Relaxed structures from a DFT study of atomic H adsorbed on Ir(211) precovered with 9.1 CO per nm²

They can include metastable forms and reference structures, such as a clean host or a free molecule. Learned potentials proposed many of the starting structures, and made any amorphous part.

A slab (C10HIr72O10), relaxed in rev-vdW-DF2 with the first 36 atoms held:
93
Lattice="10.5678 0 0 -2.1136 10.3543 0 0 0 25" pbc="T T F"
Ir 9.511 0.863 6
Ir 7.397 2.589 6
Ir 5.284 4.314 6
Ir 3.17 6.04 6
Ir 1.057 7.766 6
Ir -1.057 9.492 6
Ir 3.523 0 6.788
Ir 1.409 1.726 6.788
Ir -0.705 3.451 6.788
Ir 7.75 5.177 6.788
Ir 5.636 6.903 6.788
Ir 3.523 8.629 6.788
Ir 5.988 0.863 7.575
Ir 3.875 2.589 7.575
Ir 1.761 4.314 7.575
Ir -0.352 6.04 7.575
Ir 8.102 7.766 7.575
Ir 5.988 9.492 7.575
Ir 0 0 8.363
Ir 8.454 1.726 8.363
Ir 6.341 3.451 8.363
Ir 4.227 5.177 8.363
Ir 2.114 6.903 8.363
Ir 0 8.629 8.363
Ir 2.466 0.863 9.151
Ir 0.352 2.589 9.151
Ir 8.806 4.314 9.151
Ir 6.693 6.04 9.151
Ir 4.579 7.766 9.151
Ir 2.466 9.492 9.151
Ir 7.045 0 9.938
Ir 4.932 1.726 9.938
Ir 2.818 3.451 9.938
Ir 0.705 5.177 9.938
Ir -1.409 6.903 9.938
Ir 7.045 8.629 9.938
Ir 9.501 0.861 10.709
Ir 7.398 2.578 10.709
Ir 5.27 4.297 10.704
Ir 3.162 6.032 10.707
Ir 1.051 7.756 10.707
Ir -1.071 9.475 10.704
Ir 1.401 1.719 11.478
Ir 9.853 3.439 11.524
Ir 7.744 5.168 11.478
Ir 5.628 6.897 11.478
Ir 3.508 8.611 11.516
Ir 1.405 10.345 11.479
Ir 5.99 0.853 12.296
Ir 3.876 2.594 12.292
Ir 1.749 4.31 12.3
Ir -0.355 6.027 12.299
Ir 8.107 7.768 12.291
Ir 5.979 9.49 12.296
Ir 8.447 1.716 13.049
Ir 6.327 3.461 13.07
Ir 4.245 5.171 13.065
Ir 2.119 6.91 13.07
Ir -0.008 8.646 13.065
Ir -2.102 10.343 13.071
Ir 2.456 0.845 13.761
Ir 6.678 6.026 13.76
Ir 0.331 2.503 13.987
Ir 8.726 4.276 13.986
Ir 4.567 7.7 13.982
Ir 2.405 9.47 13.982
Ir 7.09 0.054 14.599
Ir 4.919 1.73 14.593
Ir 2.854 3.47 14.587
Ir -1.393 6.948 14.587
Ir 7.046 8.608 14.596
Ir 0.67 5.136 14.655
H 1.784 6.503 14.769
C 0.137 1.872 15.717
C 8.143 3.955 15.714
C 4.318 7.199 15.744
C 1.996 9.153 15.757
C 7.44 0.449 16.384
C 3.112 3.881 16.387
C -1.018 7.347 16.368
C 4.916 1.729 16.46
C 0.475 4.933 16.498
C 7.019 8.54 16.461
O 0.038 1.488 16.802
O 7.783 3.774 16.796
O 4.175 6.915 16.854
O 1.773 8.978 16.876
O 7.696 0.745 17.472
O 3.306 4.171 17.488
O -0.756 7.64 17.455
O 4.896 1.703 17.614
O 0.329 4.779 17.632
O 6.973 8.468 17.612

A slab (C10HIr72O10), relaxed in rev-vdW-DF2 with the first 36 atoms held:
93
Lattice="10.5678 0 0 -2.1136 10.3543 0 0 0 25" pbc="T T F"
Ir 9.511 0.863 6
Ir 7.397 2.589 6
Ir 5.284 4.314 6
Ir 3.17 6.04 6
Ir 1.057 7.766 6
Ir -1.057 9.492 6
Ir 3.523 0 6.788
Ir 1.409 1.726 6.788
Ir -0.705 3.451 6.788
Ir 7.75 5.177 6.788
Ir 5.636 6.903 6.788
Ir 3.523 8.629 6.788
Ir 5.988 0.863 7.575
Ir 3.875 2.589 7.575
Ir 1.761 4.314 7.575
Ir -0.352 6.04 7.575
Ir 8.102 7.766 7.575
Ir 5.988 9.492 7.575
Ir 0 0 8.363
Ir 8.454 1.726 8.363
Ir 6.341 3.451 8.363
Ir 4.227 5.177 8.363
Ir 2.114 6.903 8.363
Ir 0 8.629 8.363
Ir 2.466 0.863 9.151
Ir 0.352 2.589 9.151
Ir 8.806 4.314 9.151
Ir 6.693 6.04 9.151
Ir 4.579 7.766 9.151
Ir 2.466 9.492 9.151
Ir 7.045 0 9.938
Ir 4.932 1.726 9.938
Ir 2.818 3.451 9.938
Ir 0.705 5.177 9.938
Ir -1.409 6.903 9.938
Ir 7.045 8.629 9.938
Ir 9.495 0.844 10.707
Ir 7.388 2.583 10.709
Ir 5.283 4.304 10.704
Ir 3.158 6.02 10.704
Ir 1.044 7.763 10.71
Ir -1.057 9.482 10.708
Ir 1.402 1.718 11.479
Ir 9.857 3.446 11.478
Ir 7.738 5.163 11.511
Ir 5.632 6.894 11.479
Ir 3.508 8.615 11.488
Ir 1.397 10.34 11.524
Ir 5.977 0.862 12.296
Ir 3.871 2.575 12.294
Ir 1.767 4.319 12.293
Ir -0.364 6.036 12.301
Ir 8.105 7.75 12.297
Ir 5.996 9.494 12.294
Ir 6.326 3.439 13.049
Ir 10.559 0.009 13.073
Ir 8.47 1.719 13.063
Ir 4.224 5.19 13.06
Ir 2.136 6.912 13.091
Ir -0.011 8.621 13.052
Ir 0.34 2.571 13.761
Ir 4.588 7.762 13.767
Ir 2.397 0.825 13.984
Ir 8.765 4.234 13.976
Ir 6.623 6 13.978
Ir 2.451 9.443 13.992
Ir 7.078 0.024 14.585
Ir 4.938 1.743 14.601
Ir 2.855 3.491 14.584
Ir -1.372 6.955 14.601
Ir 7.04 8.628 14.595
Ir 0.663 5.111 14.652
H 1.828 6.463 14.777
C 1.87 0.534 15.735
C 8.377 3.652 15.688
C 6.189 5.677 15.747
C 2.289 8.951 15.767
C 7.321 0.293 16.415
C 3.126 4.011 16.352
C -0.909 7.33 16.363
C 4.939 1.839 16.462
C 0.454 4.827 16.484
C 7.123 8.585 16.459
O 1.549 0.368 16.832
O 8.144 3.307 16.765
O 5.947 5.507 16.863
O 2.216 8.657 16.882
O 3.315 4.394 17.426
O -0.579 7.613 17.435
O 7.498 0.481 17.541
O 4.925 1.883 17.617
O 0.299 4.63 17.609
O 7.154 8.537 17.613

A slab (C10HIr72O10), relaxed in rev-vdW-DF2 with the first 36 atoms held:
93
Lattice="10.5678 0 0 -2.1136 10.3543 0 0 0 25" pbc="T T F"
Ir 9.511 0.863 6
Ir 7.397 2.589 6
Ir 5.284 4.314 6
Ir 3.17 6.04 6
Ir 1.057 7.766 6
Ir -1.057 9.492 6
Ir 3.523 0 6.788
Ir 1.409 1.726 6.788
Ir -0.705 3.451 6.788
Ir 7.75 5.177 6.788
Ir 5.636 6.903 6.788
Ir 3.523 8.629 6.788
Ir 5.988 0.863 7.575
Ir 3.875 2.589 7.575
Ir 1.761 4.314 7.575
Ir -0.352 6.04 7.575
Ir 8.102 7.766 7.575
Ir 5.988 9.492 7.575
Ir 0 0 8.363
Ir 8.454 1.726 8.363
Ir 6.341 3.451 8.363
Ir 4.227 5.177 8.363
Ir 2.114 6.903 8.363
Ir 0 8.629 8.363
Ir 2.466 0.863 9.151
Ir 0.352 2.589 9.151
Ir 8.806 4.314 9.151
Ir 6.693 6.04 9.151
Ir 4.579 7.766 9.151
Ir 2.466 9.492 9.151
Ir 7.045 0 9.938
Ir 4.932 1.726 9.938
Ir 2.818 3.451 9.938
Ir 0.705 5.177 9.938
Ir -1.409 6.903 9.938
Ir 7.045 8.629 9.938
Ir 9.503 0.854 10.703
Ir 7.388 2.583 10.71
Ir 5.28 4.309 10.712
Ir 3.158 6.026 10.709
Ir 1.052 7.762 10.714
Ir -1.058 9.481 10.71
Ir 1.404 1.716 11.477
Ir 9.855 3.448 11.477
Ir 7.738 5.163 11.51
Ir 5.628 6.892 11.497
Ir 3.513 8.616 11.494
Ir 1.397 10.342 11.522
Ir 5.977 0.855 12.298
Ir 3.873 2.575 12.297
Ir 1.763 4.319 12.292
Ir -0.369 6.039 12.299
Ir 8.099 7.754 12.298
Ir 5.985 9.489 12.294
Ir -0.012 8.621 13.05
Ir 10.554 0.009 13.077
Ir 8.469 1.714 13.064
Ir 6.333 3.435 13.058
Ir 4.22 5.178 13.053
Ir 2.112 6.894 13.068
Ir 0.34 2.575 13.758
Ir 4.57 7.754 13.815
Ir 2.395 0.837 13.98
Ir 8.784 4.236 13.972
Ir 6.642 5.989 13.972
Ir 2.432 9.43 13.985
Ir 7.078 0.036 14.59
Ir 4.932 1.732 14.605
Ir 2.846 3.502 14.587
Ir 0.697 5.153 14.6
Ir -1.363 6.954 14.601
Ir 7.035 8.621 14.6
H 4.2 7.28 15.302
C 1.847 0.558 15.729
C 8.538 3.678 15.72
C 6.257 5.576 15.733
C 2.19 8.915 15.746
C 7.376 0.376 16.398
C 3.163 3.977 16.361
C -1.021 7.399 16.376
C 4.904 1.751 16.469
C 0.611 5.097 16.463
C 6.973 8.525 16.461
O 1.51 0.407 16.823
O 8.413 3.356 16.821
O 6.044 5.342 16.843
O 2.061 8.611 16.852
O 3.387 4.324 17.44
O 7.596 0.619 17.506
O -0.766 7.722 17.456
O 4.861 1.735 17.623
O 0.531 5.029 17.613
O 6.905 8.421 17.609

A slab (C10HIr72O10), relaxed in rev-vdW-DF2 with the first 36 atoms held:
93
Lattice="10.5678 0 0 -2.1136 10.3543 0 0 0 25" pbc="T T F"
Ir 9.511 0.863 6
Ir 7.397 2.589 6
Ir 5.284 4.314 6
Ir 3.17 6.04 6
Ir 1.057 7.766 6
Ir -1.057 9.492 6
Ir 3.523 0 6.788
Ir 1.409 1.726 6.788
Ir -0.705 3.451 6.788
Ir 7.75 5.177 6.788
Ir 5.636 6.903 6.788
Ir 3.523 8.629 6.788
Ir 5.988 0.863 7.575
Ir 3.875 2.589 7.575
Ir 1.761 4.314 7.575
Ir -0.352 6.04 7.575
Ir 8.102 7.766 7.575
Ir 5.988 9.492 7.575
Ir 0 0 8.363
Ir 8.454 1.726 8.363
Ir 6.341 3.451 8.363
Ir 4.227 5.177 8.363
Ir 2.114 6.903 8.363
Ir 0 8.629 8.363
Ir 2.466 0.863 9.151
Ir 0.352 2.589 9.151
Ir 8.806 4.314 9.151
Ir 6.693 6.04 9.151
Ir 4.579 7.766 9.151
Ir 2.466 9.492 9.151
Ir 7.045 0 9.938
Ir 4.932 1.726 9.938
Ir 2.818 3.451 9.938
Ir 0.705 5.177 9.938
Ir -1.409 6.903 9.938
Ir 7.045 8.629 9.938
Ir 9.497 0.845 10.71
Ir 7.39 2.584 10.706
Ir 5.282 4.305 10.707
Ir 3.16 6.027 10.703
Ir 1.047 7.764 10.708
Ir -1.057 9.483 10.707
Ir 1.4 1.718 11.482
Ir 9.857 3.443 11.483
Ir 7.739 5.162 11.508
Ir 5.634 6.894 11.48
Ir 3.514 8.621 11.479
Ir 1.398 10.342 11.522
Ir 5.979 0.857 12.297
Ir 3.874 2.576 12.296
Ir 1.765 4.322 12.291
Ir -0.367 6.04 12.296
Ir 8.1 7.757 12.299
Ir 5.987 9.491 12.292
Ir -0.005 8.618 13.047
Ir 8.433 1.729 13.077
Ir 6.33 3.442 13.055
Ir 4.217 5.188 13.06
Ir 2.123 6.896 13.074
Ir -2.109 10.332 13.1
Ir 0.364 2.604 13.785
Ir 4.562 7.746 13.761
Ir 2.422 0.829 13.986
Ir 8.773 4.261 13.978
Ir 6.62 5.988 13.979
Ir 2.439 9.414 13.992
H 9.825 1.171 14.307
Ir 7.058 0.009 14.589
Ir 4.94 1.732 14.604
Ir 2.842 3.49 14.586
Ir 0.698 5.168 14.595
Ir -1.366 6.961 14.601
Ir 7 8.586 14.609
C 1.917 0.547 15.745
C 8.51 3.74 15.734
C 6.154 5.572 15.719
C 2.256 8.836 15.74
C 7.428 0.37 16.38
C 3.104 3.867 16.393
C -1.032 7.441 16.367
C 4.959 1.733 16.467
C 0.614 5.151 16.46
C 6.909 8.446 16.466
O 1.61 0.399 16.849
O 8.366 3.438 16.839
O 5.885 5.333 16.816
O 2.164 8.487 16.837
O -0.779 7.787 17.44
O 7.701 0.635 17.471
O 3.285 4.14 17.5
O 4.948 1.709 17.622
O 0.534 5.109 17.611
O 6.827 8.317 17.611
